DFT results

When Si2GeC in Cm, no. 8 is calculated with AM05, the excess enthalpy over a mechanical mixture of P63mc SiC and P63mc SiGe is 247.0 meV per atom.